Task: estimate the PBEsol on HSE06 geometries result for Au on Si's site next to S on Si's site in diamond cubic Si (space group Fd-3m) (charge +1, spin 1, about C3v symmetry, nucleus: Si with 4 Si at 2.34 to 2.36 Å, 3.85 Å from the atom with the most spin, mean of 6 alike) (remark: the ground state is unsure; the isotropic part lacks core polarization).
Answer: ²⁹Si isotropic hf coupling (Axx + Ayy + Azz)/3 -8.08 MHz and ²⁹Si anisotropic hyperfine parameter b (with A∥ = a + 2b) -2.02 MHz

Task: estimate the PBEsol on HSE06 geometries result for a complex of Ga incorporated on the Si sublattice and S incorporated on the C sublattice (GaSi–SC) in 4H-silicon carbide (4H polytype, charge 0, spin 1/2, on the hexagonal site of C and the hexagonal site of Si, about C1 symmetry, nucleus: Si with 3 C at 1.84 Å and 1 S at 2.17 Å, 3.62 Å from the atom with the most spin) (remark: may not be the lowest state of this charge; the cell is far too small for this state; sensitive to the k-mesh; the isotropic part lacks core polarization).
Answer: ²⁹Si isotropic hf coupling (Axx + Ayy + Azz)/3 -9.04 MHz and ²⁹Si anisotropic hyperfine parameter b (with A∥ = a + 2b) -7.27 MHz

Task: estimate the r²SCAN on HSE06 geometries result for Ge on Si's site next to Ge on Si's site in beta-Si3N4 (space group P63/m) (charge -1, spin 1/2, about C1 symmetry, nucleus: Si with 4 N at 1.70 to 1.75 Å, 3.15 Å from the atom with the most spin) (remark: this charge is never the stable one; the isotropic part lacks core polarization).
Answer: ²⁹Si isotropic hf coupling (Axx + Ayy + Azz)/3 -22.6 MHz and ²⁹Si anisotropic hyperfine parameter b (with A∥ = a + 2b) -1.15 MHz